Calculations on the reaction Si-H* + SiH3(NSi2H6) → Si-SiH3* + disilazane on Si(100)-(2×1), with one H on each dimer atom (1.18 nm² cell) with r²SCAN+rVV10 yield a length of the new Si-Si bond in the product of 2.34 Å.